Computed values

Crystal & Case & Functional & Ionization potential [eV] \\
\hline
(010) Na2SO4-V surface & 9.5 Å thin film & LDA & 6.94 \\